Calculated properties

* rutile cobalt(II) fluoride, (001) in-plane biaxial strain of -3.6%: PBE+U net spin moment 0.00 μB/atom
* CdMnGeO5 (No. 15): PBE+U net spin moment 0.38 μB/atom
* V3MoO6 (vanadium molybdenum oxide) (No. 146), (0001) in-plane biaxial strain of +0.8%: PBEsol net spin moment 0.31 μB/atom
* Fe-Co-Ni compound Fe6Co5Ni (No. 65), (001) in-plane biaxial strain of +1%: LDA net spin moment 2.11 μB/atom
* CrNbN2 (P4/mmm), spins ferromagnetic: PBEsol net spin moment 0.56 μB/atom
* Ni3Fe (Pmmn), +3% shear strain between [100] and [001]: PBE net spin moment 1.18 μB/atom; vs measured: unstrained Ni3Fe (Cu3Au type, Pm-3m): saturation moment per atom 1.2 μB (ordered, approximate)
* Ba2ZrRuO6 (barium zirconium ruthenium oxide) (No. 225), (001) plane strained biaxially by -3%, remaining dimensions unchanged: PBE net spin moment 0.20 μB/atom
* HgV2P2O10 (No. 43): r²SCAN net spin moment 0.13 μB/atom
* SrFePt (Imma), +1.2% uniaxial strain along [100]: PBEsol net spin moment 0.88 μB/atom
* Zr6MnTe2 (zirconium manganese telluride) (No. 189): PBE net spin moment 0.16 μB/atom
* L12 FePd3 (Pm-3m): r²SCAN+rVV10 net spin moment 1.12 μB/atom; vs measured: saturation moment per atom 1 μB (Cu3Au type, approximate value)
* chromium niobate (No. 65): LAK net spin moment 0.50 μB/atom